DFT results

MgC5P2H16O9Cl2 (P-1), neutral C vacancy (site 4 of 5), 70-atom cell; r2SCAN+D3(BJ); maximum host-atom displacement Δr_max: 1.442 Å
L12 trinickel silicide, bismuth-on-silicon substitution (BiSi), 1 in 8; r²SCAN; ΔE_sub: 3.26 eV
monoclinic In2GaP2As (Cm, monoclinic), (010)-oriented surface, 10.2 Å film; r2SCAN+D3(BJ)-ATM; ionization potential: 5.29 eV
tetragonal La2BiSbTe2 (P-4m2, tetragonal), neutral interstitial tellurium (Te_i), 24-atom cell; r2SCAN-L; computed electronic gap between occupied and empty levels: 0.000 eV
rhombohedral PtNi6 (R-3m, rhombohedral); EAM (force field) (remark: without LO-TO splitting); highest-frequency Γ mode without LO–TO splitting: 310 cm-1
cubic NaLi2Sb (Fm-3m, cubic), (110)-oriented surface, 16.7 Å film; PET-MAD-S 1.6 (machine-learned potential); surface energy: 0.57 J/m2
rhombohedral Ba2Pd6BAs (R-3m, rhombohedral), carbon-on-boron substitution (CB), 1 in 4; r2SCAN+D3(BJ)-ATM (remark: doubtful: it includes the strain energy of another functional's geometry); ΔE_sub: 1.51 eV
tetragonal La2AuCu2 (P4/mbm, tetragonal), neutral copper vacancy (VCu), 30-atom cell, from the pure elements; r²SCAN; defect formation energy: 0.14 eV
fluorite-type PtSn2 (Fm-3m), (311) surface, 3.9 Å film; HSE (remark: doubtful: it includes the strain energy of another functional's geometry); surface energy: 0.93 J/m2
L12 PdCu3, silver-on-palladium substitution (AgPd), 1 in 8; r²SCAN; a-axis lattice constant: 3.678 Å; mean dopant–neighbour distance over the 12 closest atoms: 2.620 Å; atomic volume change ΔΩ/Ω_0: 0.476 %
monoclinic La3Ni4Ga2 (C2/m, monoclinic); HSE; computed electronic band gap: 0.00 eV
MnFe2Ni (P-6m2), (11-20) surface, 7.3 Å film; PET-OMat-S (machine-learned potential); surface energy: 2.63 J/m2
fluorite neptunia, yttrium-on-neptunium substitution (YNp), 1 in 8; B3PW91; total magnetic moment per cell: 20 μ_B; largest on-site spin moment: 2.945 μ_B
monoclinic Bi2Sb6Te9S3 (Pm, monoclinic); r²SCAN; harmonic mean of the directional hole effective masses: 0.345 m₀
tetragonal Pt2Ni5 (I4/mmm, tetragonal), (001)-oriented surface, 12.0 Å film; r²SCAN (remark: doubtful: it includes the strain energy of another functional's geometry); surface energy: 1.67 J/m2
Rb3FeO3 (C2/m), Mg substituting for Fe, 1 in 6; r²SCAN; ΔE_sub: -0.64 eV
KGaSe2 (C2/c), (001) surface, 16.1 Å film; HISS; ionization potential: 6.25 eV
tetragonal Sc5ZrIn4 (P4/mmm, tetragonal); r²SCAN; ΔE_f: -0.45 eV/atom
Co8CuIrAl10 (P2/m); SevenNet-l3i5 (machine-learned potential); bulk modulus B_0: 183 GPa
MgHfBi (P4/nmm), (100) surface, 8.7 Å film; GGA-PBEsol; work function φ: 4.00 eV
rhombohedral sodium lanthanum titanate (R3, rhombohedral), neutral titanium antisite on the lanthanum site (TiLa), 40-atom cell; HSE; computed largest energy gap near the Fermi level: 2.069 eV; computed electronic gap between occupied and empty levels: 1.908 eV; total magnetic moment per cell: 1 μ_B; largest on-site spin moment: 0.648 μ_B
monoclinic Tl2RuCl2Br4 (C2/m, monoclinic), (001)-oriented surface, 11.7 Å film; GGA-PBEsol; electronic DOS in a window of about ±0.2 eV centered on the Fermi energy: 0.570 states/eV per atom; spin polarisation in the vicinity of the Fermi level: -95.61 %; largest on-site spin moment: 1.208 μ_B
YAgS2, (001) film, about 12 Å thick (on the ordered crystal's own axes); HISS; computed minimum direct energy gap: 3.203 eV
tetragonal Sc4ZrN4 (I4/m, tetragonal), neutral zirconium vacancy (VZr), 36-atom cell; r²SCAN; average outward displacement of the defect's nearest neighbors: 0.193 Å; maximum host-atom displacement Δr_max: 0.196 Å
hexagonal HfTa3C2 (P63/mmc, hexagonal), neutral tantalum vacancy (VTa) (6-fold site), 48-atom cell, from the pure elements; r²SCAN; defect formation energy: 4.81 eV
tetragonal Zn5In2Te8 (I-4m2, tetragonal); r²SCAN; harmonic mean of the directional hole effective masses: 0.299 m₀
tetragonal Pd4Ag5 (I4/mmm, tetragonal), (001)-oriented surface, 4.0 Å film; SOGGA (remark: doubtful); electronic DOS in a window of about ±0.2 eV centered on the Fermi energy: 0.666 states/eV per atom
monoclinic In7AlAs5Sb3 (Pm, monoclinic), germanium-on-antimony substitution (GeSb) (site 1 of 3), 1 in 6; r2SCAN+rVV10; ΔE_sub: 1.01 eV
orthorhombic Zn3SeTe2 (Pmm2, orthorhombic), bismuth-on-tellurium substitution (BiTe) (site 2 of 3), 1 in 8; HSE (remark: doubtful); total magnetic moment per cell: 0.000 μ_B; largest on-site spin moment: 0.000 μ_B
Zr3Ti3Au2 (Pmm2), neutral Ti-on-Zr antisite (site 1 of 2), 32-atom cell, from the pure elements; r²SCAN; defect formation energy: 0.07 eV
monoclinic Ir8Rh2Co (C2/m, monoclinic), (001)-oriented surface, 11.6 Å film; r2SCAN-L (remark: doubtful: the run may have ended in a false, metastable or unconverged electronic or spin state); work function φ: 4.80 eV
tetragonal YInV2O8 (I-4m2, tetragonal), (100)-oriented surface, 7.0 Å film; GGA-PBEsol; computed minimum direct energy gap: 2.627 eV